compound & system & theory & remark & quadrupole coupling C_Q of ⁷¹Ga [MHz] & field-gradient asymmetry η \\
\hline
amorphous InGaZnO$_{4}$ cooled from the melt at 270 K/ps & Ga atom (bonded to 4 O; 3.15 Å from the defect) at an O vacancy holding one H (charge -1; as H on metal; the missing O was bonded to 2 In and 1 Ga; nearest metals In at 1.8 Å, Ga at 2.1 Å, In at 2.4 Å, In at 3.5 Å and Ga at 3.5 Å) & r2SCAN & such values missed their lab check; a learned potential made the glass; it may ionize in a larger cell; metals trap two of the electrons, and in HSE06 such forms are almost never as stable as charge +1 & 29.6 & 0.39 \\